Simulation summary

* amorphous oxide of Ga and Zn in the atomic ratio 1:5, Zn atom (bonded to 4 O and 1 H; to 4 O without the defect; 2.04 Å from the defect) at an O vacancy holding two H (charge 0; as two H on metals; the missing O was bonded to 1 Ga and 3 Zn; nearest metals Zn at 1.6 Å, Ga at 2.0 Å, Zn at 2.2 Å, Zn at 2.3 Å and Ga at 3.3 Å): LAK on r2SCAN geometries (remark: such values missed their lab check; a learned potential made the glass) ⁶⁷Zn quadrupolar coupling constant C_Q 23.7 MHz
* amorphous oxide of Ga and Zn in the atomic ratio 2:1, O atom (neighbours Ga at 1.89 Å (which has 4 O), Zn at 1.91 Å (3 O), Ga at 2.03 Å (3 O); 2.69 Å from the defect) at an O vacancy (charge 0; the missing O was bonded to 2 Ga and 1 Zn; nearest metals Ga at 1.5 Å, Ga at 1.7 Å, Zn at 2.6 Å, Zn at 3.2 Å and Ga at 3.6 Å): HSE06 ΔSCF on r2SCAN geometries (remark: not checked against measurements; a learned potential made the glass) O 1s core-level shift (CLS) from the mean O binding energy in the pristine film 0.27 eV
* InAl₃As₄ (P-43m), Bi incorporated on the In sublattice, an ordered alloy: r2SCAN with HSE06 band edges (remark: spin-orbit coupling matters here, and is left out) charge-state transition level (2+/+) referenced to the VBM 0.48 eV, charge-state transition level (2+/+) under the CBM 1.67 eV, charge-state transition level (+/0) referenced to the VBM 1.01 eV, charge-state transition level (+/0) under the CBM 1.14 eV
* adsorbate-free β-Si₃N₄(10-10), C atom (in C6H6N; bonded to N and 2 C) of reacted aniline (split into C6H6N (on Si) and H (on N)), coverage 0.76 per nm²: r2SCAN on r2SCAN+rVV10 geometries (remark: other products may be lower) Bader charge on C in the ground state 0.36 e
* rutile TiO₂, Hg incorporated on the Ti sublattice, charge -2, atom: Ti with 6 O at 1.86 to 2.00 Å, 3.0 Å from the defect: HSE06 ΔSCF on r2SCAN geometries (remark: such values missed their lab check, which had only other elements) E_B(Ti 2p) − E_B(Ti 2p, perfect crystal) -0.42 eV
* amorphous oxide of Ga and Zn in the atomic ratio 5:1, O atom (bonded to 3 Ga; 3.88 Å from the defect) at interstitial H (charge +1; as a hydroxyl; nearest metals Ga at 2.4 Å, Ga at 2.5 Å, Ga at 2.9 Å, Ga at 3.1 Å and Zn at 3.3 Å): HSE06 on r2SCAN geometries (remark: such values missed their lab check; a learned potential made the glass; the sign means little, as η is near 1) C_Q(¹⁷O) 4.91 MHz
* 4H-SiC (P63mc), Cl on C's site next to Ga on Si's site, 4H polytype, charge -1, spin 1/2, on the hexagonal site of C and the hexagonal site of Si, about C1 symmetry, nucleus: Cl with 2 Si at 2.15 to 2.45 Å and 1 Ga at 2.32 Å, part of the defect, 2.45 Å from the atom with the most spin: DD-PBE0 on HSE06 geometries (remark: the isotropic part lacks core polarization) isotropic hyperfine parameter A_iso of chlorine-35 16.1 MHz, anisotropic ³⁵Cl hyperfine parameter b (A∥ = a + 2b) 2.66 MHz
* W2N (I41/amd), free-standing 0.8 nm diameter [100] nanowire, 18 atoms per repeat, as W12N6, 300 K, current along the wire: PBEsol + non-self-consistent spin-orbit coupling on rescaled r2SCAN geometries (remark: not checked against measurements; partly reconstructed from the ideal cut) ballistic electrical conductance for a chemical potential shift of -0.2 eV 5.25 G₀, ballistic electrical conductance for a chemical potential shift of -0.1 eV 5.50 G₀, ballistic electrical conductance for a chemical potential shift of +0.1 eV 4.70 G₀, ballistic electrical conductance for a chemical potential shift of +0.2 eV 3.90 G₀
* the reaction SiH3CH3* → SiH2CH3* + H* on Si-terminated CoSi2(111) precovered with 4.0 (Cp) per nm², 1.49 nm² cell: optB88-vdW//rev-vdW-DF2 (remark: the same calculation in rev-vdW-DF2 missed its lab check on clean surfaces' barriers; the layer has a lower arrangement that the search missed; the barrier may be too high, as the path starts above the reactants' lowest state; the saddle is mainly another motion than the bond's breaking; the clean surface's cell may differ in width; it binds differently on the clean surface) change in apparent activation energy relative to the clean surface, both measured from the gas phase 0.72 eV
* aqueous cleavage of the Ge-Ge bond of GeH₂(OH)-GeH₃ (a cluster model of germanium) by acid hydrolysis with H₃O⁺, 3 further explicit waters, etchant at 1 mol/L, direct path with no adduct: ωB97M-V/SMD//B3LYP-D4 (remark: this method missed its lab check; the change with temperature is unreliable; probably too high, as the hydronium must stay beside the bond; ωB97M-V's barriers for Ge and SiGe are far above those from measured etch rates) maximum Gibbs energy rise from the reactants or any minimum to a later transition state at 80 °C 191.1 kJ/mol, common logarithm of the transition-state theory (TST) rate per bond per second in 1 molar etchant at 80 °C -15.4, maximum Gibbs energy rise from the reactants or any minimum to a later transition state at 160 °C 206.2 kJ/mol, common logarithm of the transition-state theory (TST) rate per bond per second in 1 molar etchant at 160 °C -11.9
* amorphous In-Ga-Zn oxide (In:Ga:Zn = 2:3:1), O atom (neighbours Ga at 1.87 Å (which has 4 O), Zn at 1.89 Å (4 O), In at 2.15 Å (6 O), In at 2.20 Å (6 O); 3.97 Å from the defect) at an O vacancy (charge 0; the missing O was bonded to 1 In and 2 Ga; nearest metals In at 1.3 Å, Ga at 1.8 Å, Ga at 2.4 Å, In at 3.3 Å and Zn at 3.5 Å): LAK with a full core hole on r2SCAN geometries (remark: such values missed their lab check; a learned potential made the glass) oxygen K-edge absorption threshold shift ΔE relative to the same atom in the absence of the defect 0.52 eV, O K-edge NEXAFS centroid shift referenced to the same atom without the defect 0.01 eV
* Mn_4 supported on non-terminated Si(100) with a p(2×2) buckled-dimer structure, unreacted with the surface: GGA-PBEsol (remark: the same calculation in r2SCAN+rVV10 missed its lab check; an atom lies within the surface; the heaped form may be barely stable, or a saddle; its magnetic state differs between methods; the flat form isn't level) total energy difference, heaped or upright configuration minus flat-lying configuration 0.02 eV
* the gas-phase ligand exchange WH2(O)Cl2 + SiH4 → WH3(O)Cl + SiH3Cl: transition-state theory with Eckart tunneling on PW6B95-D3(BJ)//ωB97X-D3(BJ) (ωB97X-V for some structures) (remark: not checked against measurements) decadic logarithm of the reaction rate constant in cm³ per molecule per second at 100 °C in the high-pressure limit -23.8, decadic logarithm of the reaction rate constant in cm³ per molecule per second at 200 °C in the high-pressure limit -21.6, decadic logarithm of the reaction rate constant in cm³ per molecule per second at 300 °C in the high-pressure limit -20.2, decadic logarithm of the reaction rate constant in cm³ per molecule per second at 400 °C in the high-pressure limit -19.2
* amorphous oxide of Ga and Zn in the atomic ratio 1:2, O atom (bonded to 1 Ga and 3 Zn; 3.94 Å from the defect) at an O vacancy holding one H (charge +1; as H on metal; the missing O was bonded to 1 Ga and 3 Zn; nearest metals Ga at 1.8 Å, Zn at 2.3 Å, Zn at 2.4 Å, Zn at 2.5 Å and Zn at 3.6 Å): r²SCAN (remark: such values missed their lab check; a learned potential made the glass) C_Q(¹⁷O) -2.66 MHz, asymmetry parameter η of the electric field gradient tensor 0.75
* gaseous PH2(vinyl), name: vinylphosphine: G0W0@ωB97X-D3(BJ)//ωB97X-D3(BJ) electron binding energy of occupied level 1, numbered downward from the highest with degenerate levels taken together 9.9 eV, electron binding energy of occupied level 2, numbered downward from the highest with degenerate levels taken together 10.5 eV, electron binding energy of occupied level 3, numbered downward from the highest with degenerate levels taken together 12.5 eV, electron binding energy of occupied level 4, numbered downward from the highest with degenerate levels taken together 13.7 eV, electron binding energy of occupied level 5, numbered downward from the highest with degenerate levels taken together 14.5 eV, electron binding energy of occupied level 6, numbered downward from the highest with degenerate levels taken together 16.3 eV
* elementary step Ru(CH₂CHCH₂)₂* + O* → Ru(CH₂CHCH₂)(CH₂CHCH)* + OH* on Ru(0001): rev-vdW-DF2 (remark: a lower path, on which other bonds change too, may exist; the barrier may be far too high, as the path may not begin at the reactant's lowest pose) r(H···O) of the newly forming bond in the transition structure 1.21 Å, zero-point vibrational energy correction to the forward reaction barrier -0.10 eV
* gas-phase dissociative ionization e⁻ + Se(NH2)(NEt2) → Se(NEt2)⁺ + NH2 + 2 e⁻: ωB97M-V//ωB97X-D3(BJ) (remark: not checked against measurements) minimum energy thermochemically required for the reaction at 0 K 9.71 eV
* one sulfur atom introduced into the amorphous TiSi structure, in one cell, at the highest saddle of the easiest endless path, with nearby atoms Ti 2.26, Si 2.29, Ti 2.33, Ti 2.39, Ti 2.51, Ti 2.83 Å away, without zero-point energy: RPBE on rescaled r2SCAN geometries (remark: not checked against measurements; for H in metallic glasses such barriers are mostly above the measured ones; a learned potential made the glass) permeation activation energy (per atom, referenced to gas-phase triplet S₂) 0.66 eV
* h-BN, B-on-N antisite defect adjacent to Al incorporated on the B sublattice, at the measured lattice, charge +3, spin 1/2, about Cs symmetry, nucleus: B with 3 N at 1.42 to 1.51 Å, 2.55 Å from the atom with the most spin, mean of 2 alike: r2SCAN on HSE06 geometries ¹¹B nuclear quadrupole coupling eQV_zz/h 3.69 MHz, Voronoi spin population of the atom 0.015 electrons
* splitting of surface-bound CH₂N into surface-bound CH₂ and one nitrogen adatom on the nickel/silicon-terminated (010) face of NiSi (b the shortest axis, c the longest): rev-vdW-DF2 C-N separation at the saddle point for the dissociating bond 2.27 Å, magnitude of the TS imaginary frequency with the slab atoms held fixed 334 cm^-1, transition-state net Bader charge of the adsorbate -2.27 e, zero-point vibrational energy correction to the forward reaction barrier -0.12 eV
* an O vacancy near the interface of orthorhombic HfO2(100) on amorphous SiO2, 4.5 Å into the orthorhombic HfO2 from interface 2, at a site bonded to 3 Hf, Fermi level at the VBM of orthorhombic HfO2, against O2 molecules: r²SCAN (remark: one site in one model; not checked against measurements) formation energy of the defect with charge q = +2 0.89 eV, formation energy of the defect with charge q = +1 3.64 eV, formation energy of the defect with charge q = 0 6.93 eV, formation energy of the defect with charge q = -1 11.40 eV, formation energy of the defect with charge q = -2 15.92 eV
* breaking of the Ge-O bond in a cluster model of GeO, Ge(OH)-OGeOH, on reaction with H₃PO₄ in the aqueous phase, 3 further explicit waters, etchant at 1 mol/L, associative path: PBE0-D3(BJ)/SMD//B3LYP-D4 (remark: this method missed its lab check; counts from a minimum that may not be reached; rough, as its top isn't a saddle) activation free energy at 25 °C (largest rise from the reactants or any earlier minimum, on or off the pathway) 30.8 kJ/mol, common logarithm of the transition-state theory (TST) rate per bond per second in 1 molar etchant at 25 °C 7.4
* interstitial hydrogen near the interface between amorphous Al₂O₃ and bixbyite In₂O₃(001), 0.9 Å into the bixbyite In2O3 from interface 1, bonded to 1 O at charge +1, bonded to 1 Al + 1 In at charge -1: HSE06 (remark: one site in one model; its depth differs with its charge) net spin moment of the cell at charge +1 0.00 Bohr magnetons, d(H–O), shortest bond of the H atom, q = +1 0.977 Å, IAO charge on the hydrogen atom (q = +1) 0.41 e
* hexafluoroacetylacetone (enol) adsorbed on fluorinated monoclinic ZrO2(-111), with 18.0 F per nm², coverage 0.75 per nm², intact: r2SCAN+rVV10 in VASP (remark: not checked against measurements; the surface is metastable, as it has a lower form; a bond of the surface opens) energy of adsorption, negative when adsorption is favorable -1.11 eV